With r²SCAN+U, we obtain for orthorhombic Ga₂VO₄ (Imma) a maximum on-site magnetic moment of 2.15 Bohr magnetons, a saturation magnetic polarisation Js of 0.00 T, an unsigned degree of spin polarisation at EF of 0.00 % and a ferromagnetic stabilization energy relative to the lowest competing magnetic order of -119 meV per magnetic atom.
With HSE06, we obtain for MnTa2O6 (P42/mnm) a maximum on-site magnetic moment of 4.22 Bohr magnetons, a saturation magnetic polarisation Js of 0.00 T and a ferromagnetic stabilization energy relative to the lowest competing magnetic order of -4 meV per magnetic atom.